Computed values

r²SCAN gives TiPd3 (P63/mmc) a heat of formation of -0.6 eV atom⁻¹. r²SCAN gives CuZn₁₄Ga₃Al₆TaV₇N₃₂ (P1) a decomposition energy (negative if stable) of 26 meV atom⁻¹. r²SCAN gives In₂GaAlAs₄ (P222₁) a mean atomic volume of 25 Å³ per atom. r²SCAN gives Li₂AuAl (F4̄3m) a theoretical density of 6.73 g/cm³, a decomposition energy (negative if stable) of -42 meV atom⁻¹, an E_coh per atom of 3.07 eV atom⁻¹ and a total DOS at the Fermi energy of 0.29 per eV per atom.